DFT results

When MoBaPO6 (P312, No. 149) is calculated with r2SCAN (remark: not the ground state), the net moment is 0.11 μB per atom.
When ZnCrF6 (R-3) (+1.2% uniaxial strain along [0001]) is calculated with mBJ, the net moment is 0.25 μB per atom.
When NiCu (R-3m) is calculated with WC, the net moment is 0.20 μB per atom.
We ran HSE06 on Ba2SrMn2O8 (R-3m) (+1.5% biaxial strain in the (0001) plane) and found that its net moment is 0.31 μB per atom.
When FeV (Pm-3m) (-2% biaxial strain in the (001) plane) is calculated with HLE17 (remark: doubtful), the net moment is 0.04 μB per atom. Experiment gives unstrained FeV (CuZn type, Pm-3m) a saturation moment per atom of 0.49 μB (0 K, ordered state).
When IrCoHf2Zr2Si4 (C222, No. 21) (cell parameters taken from Zr2Ta2CoIrSi4) is calculated with BLYP, the net moment is 0.09 μB per atom.
We ran LDA on Mn3CaO6 (R3, No. 146) and found that its net moment is 0.10 μB per atom.
When vanadium(II) chloride (C2/m, No. 12) ([010], [001] shear strain component = +4.5%) is calculated with LDA, the net moment is 0.00 μB per atom.
When ZnMn3S2Te2 (Pm, No. 6) ([001], [010] shear strain component = +2.4%) is calculated with r2SCAN+rVV10, the net moment is 0.00 μB per atom.
When NiPtCoMn (P-1, No. 2) is calculated with WC, the net moment is 1.47 μB per atom.
When rock salt chromium monocarbide is calculated with r2SCAN-L, the net moment is 0.91 μB per atom.
We ran LDA on PdV (Pm-3m) and found that its net moment is 0.86 μB per atom.
When Al3CoAg2 (P4/mmm, No. 123) is calculated with r2SCAN, the net moment is 0.13 μB per atom.
When W2Mo4Co3Ru (Amm2) is calculated with PBEsol (remark: doubtful: two programs disagree under PBEsol), the net moment is 0.08 μB per atom.
When VFe2Rh (I4/mmm) is calculated with BEEF-vdW (remark: doubtful), the net moment is 1.01 μB per atom.
We ran TASK on Pt2MnMg (Pmmm, No. 47) (at a pressure of 1.5 GPa) and found that its net moment is 0.00 μB per atom.
When ScErO2 (R-3m, No. 166) is calculated with PBEsol+SOC, the net moment is 0.64 μB per atom.
We ran PBEsol+SOC on FeMnGdSi2 (I-4m2, No. 119) and found that its net moment is 1.93 μB per atom.
When ordered FeSn0.5Si1.5 (I4mm, No. 107) is calculated with AM05, the net moment is 0.07 μB per atom.
We ran PBEsol on Ni2LaSrN2 (P-4m2, No. 115) and found that its net moment is 0.05 μB per atom.
We ran MS-B86bl on ScGdO2 (R-3m, No. 166) and found that its net moment is 1.75 μB per atom.
We ran r2SCAN+D3(BJ) on Ca5VO6 (C2/m) (-2% uniaxial strain along [010]) (remark: not the ground state) and found that its net moment is 0.25 μB per atom.
When Mg2Co3As (R-3m) is calculated with rev-vdW-DF2, the net moment is 0.33 μB per atom.
When GaV3O8 (Cm, No. 8) (-2.4% uniaxial strain parallel to [010]) is calculated with mBEEF, the net moment is 0.17 μB per atom.